r2SCAN+D3(BJ)-ATM gives the (010) surface of Ba3LaO4 (C2/m) (7.5 Å film) an electronic density of states near the Fermi level (within about 0.2 eV) of 0.370 states/eV per atom. r2SCAN gives rhombohedral CoPt₃Ni₃(11-20) surface (R3m) (4.0 Å thin film) an electronic density of states near the Fermi level (within about 0.2 eV) of 0.979 states/eV per atom, a spin polarisation near the Fermi level of -65.96 % and a maximum spin magnetic moment on a single atom of 2.172 Bohr magnetons. HSE06 gives a (11-20) thin film of MgIr₂Zn₆ (t_film ≈ 7 Å, surface ∥ parent {10-10}_hex) (remark: doubtful) an electronic density of states near the Fermi level (within about 0.2 eV) of 0.257 states/eV per atom. PBEsol predicts that a (100) thin film of molybdenum monoboride (~8 Å thick, outermost Mo replaced by Ta) has an electronic density of states near the Fermi level (within about 0.2 eV) of 0.642 states/eV per atom. rVV10 gives ZrSnS2Te2 (Pm) an electronic density of states near the Fermi level (within about 0.2 eV) of 0.310 states/eV per atom, a G_VRH of 11.08 GPa, an E_VRH of 29.26 GPa and a Poisson's ratio (Voigt–Reuss–Hill average) of 0.321. SOGGA predicts that trigonal Mo₂Cr(0001) surface (P-3m1) (5.3 Å thin film) has an electronic density of states near the Fermi level (within about 0.2 eV) of 1.144 states/eV per atom. LDA predicts that an atomically thin sheet of 2H-vanadium diselenide (2 ML) has an electronic density of states near the Fermi level (within about 0.2 eV) of 0.353 states/eV per atom, a spin polarisation near the Fermi level of -56.54 % and a maximum spin magnetic moment on a single atom of 0.979 Bohr magnetons. PBEsol gives the (001) surface of IrNi (I41/amd) (9.3 Å film) an electronic density of states near the Fermi level (within about 0.2 eV) of 1.555 states/eV per atom. vdW-DF2 predicts that a (001) film of Mg2Zr2Zn (about 10 Å thick (on the ordered crystal's own axes), with Cd for the outermost Mg) has an electronic density of states near the Fermi level (within about 0.2 eV) of 0.931 states/eV per atom. PBEsol predicts that hexagonal Sc₃GaO(10-10) surface (P6₃/mmc) (15.8 Å thin film) has an electronic density of states near the Fermi level (within about 0.2 eV) of 1.021 states/eV per atom. HSE06 predicts that triclinic ScPd₄Au₅(001) surface (P-1) (12.1 Å thin film) has an electronic density of states near the Fermi level (within about 0.2 eV) of 0.270 states/eV per atom. HSE12 predicts that tetragonal Sc₂BiO₂(101) surface (I4/mmm) (7.0 Å thin film) (remark: doubtful) has an electronic density of states near the Fermi level (within about 0.2 eV) of 0.175 states/eV per atom. r2SCAN gives a (010) film of CaAuZn2 (about 10 Å thick (on the ordered crystal's own axes)) an electronic density of states near the Fermi level (within about 0.2 eV) of 0.534 states/eV per atom. HSE06 predicts that tetragonal RuIrCu (P4/nmm) has an electronic density of states near the Fermi level (within about 0.2 eV) of 0.547 states/eV per atom. HISS gives rhombohedral Ag₂CuAl₂(11-20) surface (R3m) (4.3 Å thin film) (remark: doubtful) an electronic density of states near the Fermi level (within about 0.2 eV) of 0.402 states/eV per atom. r2SCAN+D3(BJ) gives orthorhombic SnSi₄C₂Ge₃ (Imm2) (remark: doubtful) an electronic density of states near the Fermi level (within about 0.2 eV) of 0.116 states/eV per atom.